Simulation summary

TiO2 (space group P3221) by DFT-PBEsol => mean electron mass 1.15 electron masses [observed: TiO2 (anatase, I41/amd): electron mass 1 m_e (smallest effective mass, slightly oxygen-deficient)]
Sb3ScSe4Te2 (space group R3m, #160), [0001] axis strained uniaxially by +1% by DFT (LDA) (remark: doubtful: the gap is so narrow that the bands may be inverted) => mean electron mass 0.14 electron masses